DFT results

At the DFT (PBEsol) level, tetragonal Li4SrSe2I2 in P4/mmm shows a B0 of 24 GPa.